Computed values

compound	symmetry	system	functional	net spin on the atom (in its Voronoi cell) [electrons]	net s spin on the atom (in its PAW sphere) [electrons]	net p spin on the atom (in its PAW sphere) [electrons]	net d spin on the atom (in its PAW sphere) [electrons]
monoclinic ZrO₂	P2₁/c	substitutional iridium impurity at the zirconium site, charge +3, spin 2, about C1 symmetry, nucleus: Ir with 6 O at 1.86 to 2.00 Å, part of the defect and with the most spin	HSE06	1.621	0.086	0.011	1.635
4H-SiC	-	pair made of a substitutional vanadium impurity at the silicon site and a substitutional fluorine impurity at the carbon site, 4H polytype, charge -1, spin 3/2, on the hexagonal site of Si and the quasi-cubic site of C, about Cs symmetry, nucleus: Si with 3 C at 1.86 to 1.93 Å, 2.77 Å from the atom with the most spin, mean of 2 alike	HSE06	0.137	0.014	0.048	0.006